Calculated properties

crystal; space group; system; theory; electron effective mass [m_e]
beta-NaS; P63/mmc; +3% biaxial strain in the (11-20) plane, other dimensions held; PBE+D3; 0.46